film of NaCl(100) [Fm-3m] on KI(100) [Fm-3m] by r²SCAN+rVV10 → work of separation 0.183 J/m2, shortest distance across the interface 3.19 angstrom, interface dipole (ID) -0.0581 eV
Fm-3m MgO(100) on P63mc CdSe(10-10) by r²SCAN+rVV10 → work of separation 0.353 J/m2, shortest distance across the interface 2.33 angstrom, interface dipole (ID) -1.14 eV